Relaxed structures from a DFT study of CH3C(CH2)NH2 adsorbed on Al/Cu-terminated θ-CuAl2(101)

They can include metastable forms and reference structures, such as a clean host or a free molecule. Learned potentials proposed many of the starting structures, and made any amorphous part.

A slab (Al48C3Cu24H7N), relaxed in rev-vdW-DF2 with the first 30 atoms held:
83
Lattice="12.0884 0 0 -3.0221 11.6434 0 0 0 22.5" pbc="T T F"
Al 3.979 2.763 6
Al 10.023 2.763 6
Al 0.957 6.644 6
Al 7.001 6.644 6
Al -2.065 10.525 6
Al 3.979 10.525 6
Cu 0 1.254 6.348
Cu 6.044 1.254 6.348
Cu 3.022 5.135 6.348
Cu 9.066 5.135 6.348
Cu 0 9.016 6.348
Cu 6.044 9.016 6.348
Al 0.957 3.626 6.696
Al 7.001 3.626 6.696
Al 3.979 7.507 6.696
Al 10.023 7.507 6.696
Al 0.957 11.388 6.696
Al 7.001 11.388 6.696
Al 2.065 1.235 7.896
Al 8.11 1.235 7.896
Al -0.957 5.116 7.896
Al 5.088 5.116 7.896
Al 2.065 8.997 7.896
Al 8.11 8.997 7.896
Cu 3.022 3.607 8.244
Cu 9.066 3.607 8.244
Cu 0 7.488 8.244
Cu 6.044 7.488 8.244
Cu 3.022 11.369 8.244
Cu 9.066 11.369 8.244
Al 5.056 2.08 8.594
Al 11.122 2.079 8.602
Al 2.058 5.973 8.589
Al 8.091 5.961 8.589
Al -0.987 9.831 8.571
Al 5.071 9.844 8.589
Al 0.956 3.606 9.723
Al 0.979 11.302 9.702
Al 7.008 3.563 9.755
Al 4 7.444 9.765
Al 10.032 7.445 9.758
Al 7.012 11.322 9.763
Cu 9.05 2.042 10.144
Cu -0.017 5.935 10.127
Cu 6.031 5.918 10.146
Cu 3.016 9.793 10.148
Cu 9.045 9.798 10.148
Cu 2.984 2.06 10.193
Al 0.963 0.476 10.516
Al 7.031 0.472 10.5
Al 3.98 4.383 10.509
Al 10.018 4.399 10.485
Al 0.988 8.23 10.499
Al 7.009 8.243 10.505
Al 5.074 1.987 11.586
Al 11.085 2.027 11.611
Al -0.991 9.709 11.604
Al 1.995 5.849 11.68
Al 8.058 5.876 11.659
Al 5.035 9.747 11.656
Cu 3.093 0.349 11.921
Cu 9.1 0.426 12.038
Cu -0.013 4.328 11.994
Cu 6.067 4.297 12.035
Cu 3.047 8.16 12.039
Cu 9.09 8.179 12.044
Al 7.712 2.509 12.341
Al 1.629 2.559 12.328
Al 4.678 6.372 12.347
Al 1.671 10.229 12.343
Al 7.672 10.236 12.335
Al -1.354 6.395 12.352
H -1.047 11.275 14.406
H 3.051 1.834 14.464
C 2.033 2.235 14.451
N 1.139 0.042 14.834
H 1.956 3.266 14.812
C 0.996 1.37 14.868
H -0.516 2.888 14.866
H -2.702 11.079 14.879
H 10.939 1.228 15.084
C -0.32 1.909 15.327
H -0.295 2.048 16.421

A slab (Al48C3Cu24H7N), relaxed in rev-vdW-DF2 with the first 30 atoms held:
83
Lattice="12.0884 0 0 -3.0221 11.6434 0 0 0 22.5" pbc="T T F"
Al 3.979 2.763 6
Al 10.023 2.763 6
Al 0.957 6.644 6
Al 7.001 6.644 6
Al -2.065 10.525 6
Al 3.979 10.525 6
Cu 0 1.254 6.348
Cu 6.044 1.254 6.348
Cu 3.022 5.135 6.348
Cu 9.066 5.135 6.348
Cu 0 9.016 6.348
Cu 6.044 9.016 6.348
Al 0.957 3.626 6.696
Al 7.001 3.626 6.696
Al 3.979 7.507 6.696
Al 10.023 7.507 6.696
Al 0.957 11.388 6.696
Al 7.001 11.388 6.696
Al 2.065 1.235 7.896
Al 8.11 1.235 7.896
Al -0.957 5.116 7.896
Al 5.088 5.116 7.896
Al 2.065 8.997 7.896
Al 8.11 8.997 7.896
Cu 3.022 3.607 8.244
Cu 9.066 3.607 8.244
Cu 0 7.488 8.244
Cu 6.044 7.488 8.244
Cu 3.022 11.369 8.244
Cu 9.066 11.369 8.244
Al 5.077 2.09 8.592
Al 11.113 2.082 8.591
Al 2.042 5.958 8.584
Al 8.097 5.965 8.591
Al -0.97 9.834 8.607
Al 5.069 9.847 8.589
Al 3.994 7.436 9.729
Al 0.951 11.356 9.726
Al 0.964 3.569 9.755
Al 7.021 3.565 9.769
Al 10.037 7.444 9.763
Al 7.012 11.333 9.761
Cu 2.998 2.055 10.129
Cu -0.013 5.922 10.147
Cu 6.038 5.917 10.147
Cu 9.054 2.04 10.15
Cu 3.004 9.822 10.168
Cu 9.065 9.809 10.154
Al 0.961 0.503 10.5
Al 7.007 0.51 10.496
Al 3.984 4.379 10.502
Al 10.033 4.372 10.512
Al 7.048 8.234 10.504
Al 0.951 8.267 10.525
Al 5.017 2.006 11.644
Al 2.019 5.869 11.647
Al 5.087 9.74 11.577
Al 11.079 1.989 11.659
Al 8.076 5.879 11.655
Al -0.958 9.79 11.683
Cu 3.029 0.447 12.009
Cu 9.07 0.416 12.049
Cu 0.022 4.3 12.037
Cu 6.068 4.303 12.036
Cu 3.048 8.168 11.97
Cu 9.115 8.201 12.046
Al 1.666 2.516 12.345
Al -1.345 6.401 12.342
Al 4.684 6.393 12.332
Al 7.733 10.3 12.336
Al 1.786 10.446 12.302
Al 7.702 2.504 12.352
H 3.51 11.505 13.929
N 2.656 10.971 14.172
H 1.978 11.638 14.567
H 1.116 8.803 14.803
H 5.054 10.024 14.855
C 2.946 9.888 15.089
C 4.206 9.499 15.298
C 1.723 9.222 15.627
H 4.417 8.629 15.919
H 1.079 9.937 16.167
H 1.991 8.406 16.308

A slab (Al48C3Cu24H7N), relaxed in rev-vdW-DF2 with the first 30 atoms held:
83
Lattice="12.0884 0 0 -3.0221 11.6434 0 0 0 22.5" pbc="T T F"
Al 3.979 2.763 6
Al 10.023 2.763 6
Al 0.957 6.644 6
Al 7.001 6.644 6
Al -2.065 10.525 6
Al 3.979 10.525 6
Cu 0 1.254 6.348
Cu 6.044 1.254 6.348
Cu 3.022 5.135 6.348
Cu 9.066 5.135 6.348
Cu 0 9.016 6.348
Cu 6.044 9.016 6.348
Al 0.957 3.626 6.696
Al 7.001 3.626 6.696
Al 3.979 7.507 6.696
Al 10.023 7.507 6.696
Al 0.957 11.388 6.696
Al 7.001 11.388 6.696
Al 2.065 1.235 7.896
Al 8.11 1.235 7.896
Al -0.957 5.116 7.896
Al 5.088 5.116 7.896
Al 2.065 8.997 7.896
Al 8.11 8.997 7.896
Cu 3.022 3.607 8.244
Cu 9.066 3.607 8.244
Cu 0 7.488 8.244
Cu 6.044 7.488 8.244
Cu 3.022 11.369 8.244
Cu 9.066 11.369 8.244
Al 5.083 2.091 8.593
Al 11.111 2.073 8.586
Al 2.06 5.97 8.572
Al 8.095 5.965 8.584
Al -0.961 9.845 8.618
Al 5.039 9.827 8.598
Al 0.954 3.578 9.742
Al 6.993 11.319 9.728
Al 0.973 11.355 9.727
Al 7.029 3.558 9.764
Al 3.988 7.446 9.798
Al 10.026 7.442 9.761
Cu 2.991 2.049 10.105
Cu 9.049 2.041 10.129
Cu -0.024 5.926 10.135
Cu 6.045 5.913 10.128
Cu 9.04 9.794 10.129
Cu 3.033 9.785 10.251
Al 0.921 0.526 10.474
Al 4.045 4.304 10.454
Al 10.008 4.387 10.501
Al 0.998 8.242 10.545
Al 7.028 0.435 10.552
Al 6.897 8.303 10.595
Al 2.025 5.764 11.572
Al 8.054 5.897 11.633
Al 5.014 1.955 11.667
Al 11.083 2.026 11.653
Al -0.999 9.802 11.65
Al 5.029 9.822 11.897
Cu 2.946 0.483 11.97
Cu 9.142 0.463 12.015
Cu 6.101 4.241 12.025
Cu -0.012 4.313 12.027
Cu 9.077 8.204 12.027
Cu 3.029 8.016 12.117
Al 1.67 2.572 12.331
Al 4.675 6.216 12.297
Al -1.382 6.396 12.343
Al 7.818 10.386 12.295
Al 1.752 10.571 12.274
Al 7.719 2.47 12.358
N 4.648 9.498 13.869
C 3.299 8.843 13.991
C 2.263 9.942 14.097
H 5.379 8.834 14.162
H 1.326 9.534 14.511
H 4.739 10.32 14.493
H 2.579 10.767 14.775
H 4.065 7.119 15.102
H 2.311 7.359 15.218
C 3.275 7.886 15.17
H 3.408 8.439 16.123

A slab (Al48C3Cu24H7N), relaxed in rev-vdW-DF2 with the first 30 atoms held:
83
Lattice="12.0884 0 0 -3.0221 11.6434 0 0 0 22.5" pbc="T T F"
Al 3.979 2.763 6
Al 10.023 2.763 6
Al 0.957 6.644 6
Al 7.001 6.644 6
Al -2.065 10.525 6
Al 3.979 10.525 6
Cu 0 1.254 6.348
Cu 6.044 1.254 6.348
Cu 3.022 5.135 6.348
Cu 9.066 5.135 6.348
Cu 0 9.016 6.348
Cu 6.044 9.016 6.348
Al 0.957 3.626 6.696
Al 7.001 3.626 6.696
Al 3.979 7.507 6.696
Al 10.023 7.507 6.696
Al 0.957 11.388 6.696
Al 7.001 11.388 6.696
Al 2.065 1.235 7.896
Al 8.11 1.235 7.896
Al -0.957 5.116 7.896
Al 5.088 5.116 7.896
Al 2.065 8.997 7.896
Al 8.11 8.997 7.896
Cu 3.022 3.607 8.244
Cu 9.066 3.607 8.244
Cu 0 7.488 8.244
Cu 6.044 7.488 8.244
Cu 3.022 11.369 8.244
Cu 9.066 11.369 8.244
Al 5.078 2.09 8.593
Al 11.111 2.082 8.59
Al 2.039 5.957 8.581
Al 8.095 5.965 8.591
Al -0.973 9.832 8.604
Al 5.068 9.846 8.59
Al 3.993 7.434 9.722
Al 0.949 11.356 9.718
Al 0.962 3.568 9.754
Al 7.02 3.566 9.769
Al 10.036 7.444 9.763
Al 7.012 11.331 9.762
Cu 2.999 2.054 10.132
Cu -0.015 5.922 10.147
Cu 6.036 5.918 10.15
Cu 9.053 2.038 10.15
Cu 3.001 9.82 10.166
Cu 9.063 9.809 10.154
Al 0.96 0.503 10.501
Al 7.008 0.504 10.499
Al 3.984 4.376 10.506
Al 10.029 4.371 10.511
Al 7.048 8.235 10.5
Al 0.953 8.266 10.524
Al 5.021 1.997 11.644
Al 2.015 5.865 11.646
Al 5.085 9.733 11.579
Al 11.078 1.989 11.659
Al 8.074 5.879 11.656
Al -0.963 9.787 11.679
Cu 3.025 0.444 12.007
Cu 0.016 4.3 12.036
Cu 6.065 4.301 12.037
Cu 3.052 8.159 11.962
Cu 9.114 8.2 12.045
Cu 9.07 0.412 12.05
Al 1.663 2.52 12.343
Al 7.705 2.505 12.347
Al -1.348 6.4 12.343
Al 4.685 6.394 12.333
Al 7.728 10.294 12.342
Al 1.771 10.442 12.293
H 3.484 11.447 13.944
N 2.721 10.784 14.166
H 3.162 9.892 14.433
H 5.466 1.67 14.973
H 0.343 9.768 14.998
C 1.842 11.287 15.2
C 4.807 0.951 15.463
C 0.962 10.234 15.787
H 4.085 1.335 16.181
H 1.554 9.427 16.25
H 0.295 10.659 16.544

A slab (Al48C3Cu24H7N), relaxed in rev-vdW-DF2 with the first 30 atoms held:
83
Lattice="12.0884 0 0 -3.0221 11.6434 0 0 0 22.5" pbc="T T F"
Al 3.979 2.763 6
Al 10.023 2.763 6
Al 0.957 6.644 6
Al 7.001 6.644 6
Al -2.065 10.525 6
Al 3.979 10.525 6
Cu 0 1.254 6.348
Cu 6.044 1.254 6.348
Cu 3.022 5.135 6.348
Cu 9.066 5.135 6.348
Cu 0 9.016 6.348
Cu 6.044 9.016 6.348
Al 0.957 3.626 6.696
Al 7.001 3.626 6.696
Al 3.979 7.507 6.696
Al 10.023 7.507 6.696
Al 0.957 11.388 6.696
Al 7.001 11.388 6.696
Al 2.065 1.235 7.896
Al 8.11 1.235 7.896
Al -0.957 5.116 7.896
Al 5.088 5.116 7.896
Al 2.065 8.997 7.896
Al 8.11 8.997 7.896
Cu 3.022 3.607 8.244
Cu 9.066 3.607 8.244
Cu 0 7.488 8.244
Cu 6.044 7.488 8.244
Cu 3.022 11.369 8.244
Cu 9.066 11.369 8.244
Al 5.052 2.08 8.587
Al 11.123 2.079 8.61
Al 2.055 5.971 8.59
Al 8.092 5.962 8.587
Al -0.986 9.832 8.577
Al 5.068 9.841 8.589
Al 0.959 3.604 9.734
Al 0.978 11.305 9.704
Al 7.006 3.564 9.753
Al 3.997 7.447 9.76
Al 10.031 7.446 9.755
Al 7.009 11.321 9.762
Cu 9.046 2.041 10.146
Cu -0.021 5.934 10.127
Cu 6.032 5.918 10.139
Cu 3.011 9.791 10.147
Cu 9.045 9.796 10.147
Cu 2.973 2.061 10.194
Al 0.951 0.475 10.513
Al 7.029 0.465 10.501
Al 3.98 4.385 10.509
Al 10.022 4.391 10.489
Al 0.976 8.238 10.502
Al 7.004 8.249 10.507
Al 5.072 1.992 11.551
Al 11.063 2.015 11.648
Al -1.002 9.718 11.629
Al 1.998 5.858 11.663
Al 8.059 5.876 11.652
Al 5.037 9.745 11.659
Cu 3.085 0.357 11.927
Cu 9.088 0.418 12.039
Cu -0.006 4.327 11.999
Cu 6.067 4.302 12.037
Cu 3.044 8.164 12.037
Cu 9.081 8.177 12.037
Al 1.587 2.512 12.336
Al 7.707 2.509 12.333
Al -1.352 6.401 12.344
Al 4.697 6.393 12.328
Al 1.672 10.24 12.336
Al 7.694 10.26 12.343
H 1.912 1.018 14.499
H 4.338 1.314 14.477
C 1.857 2.112 14.489
N 4.223 2.263 14.843
H 5.06 2.845 14.847
H 2.058 4.742 14.823
H 0.907 2.518 14.851
C 3.01 2.822 14.879
H 3.839 4.811 15.005
C 2.93 4.257 15.286
H 2.812 4.323 16.38
